Simulation summary

## GaN, F–Mn complex (F_i–Mn_Ga), charge +1, spin 1, about Cs symmetry, nucleus: Ga with 4 N at 1.93 to 1.98 Å, 3.23 Å from the atom with the most spin, mean of 2 alike
HSE06 hybrid DFT results
remark: may be spin-contaminated
⁶⁹Ga quadrupole coupling constant: 20.5 MHz
asymmetry parameter of the electric-field-gradient (EFG) tensor: 0.11
N↑ − N↓ in the atom's Voronoi cell: 0.004 electrons
s-orbital spin population in the atom's PAW sphere: 0.004 electrons
spin-up minus spin-down p occupation in the atom's PAW sphere: 0.003 electrons
integrated d spin density inside the atomic PAW sphere: -0.003 electrons

## monoclinic Ga2O3, substitutional Re impurity at the Ga site, charge +2, spin 1, on the Ga site with 6 O at a mean 2.00 Å, about C1 symmetry, nucleus: Ga with 6 O at 1.90 to 2.12 Å, 3.13 Å from the atom with the most spin
DD-PBE0 on HSE06 geometries results
⁶⁹Ga quadrupole coupling constant: 17.6 MHz
N↑ − N↓ in the atom's Voronoi cell: 0.012 electrons